With GGA-PBEsol, we obtain for disorder due to antisite defects in orthorhombic Ru2Si (Pnma) (S_LRO = 0.74, versus 1 for the ordered crystal and 0 for random site occupancy) a typical distance from Si to the nearest Si of 2.74 Å, a typical distance from Si to the nearest Ru of 2.40 Å and a typical distance from Ru to the nearest Ru of 2.60 Å.